Calculated properties

crystal, symmetry, case, theory, surface energy of the lowest termination of (110) at the Sr-rich limit [J/m²]
cubic Sr3Au4Al4, "I-43m, #217", "face: (1 1 0), rich: Sr", r2SCAN meta-GGA, 0.75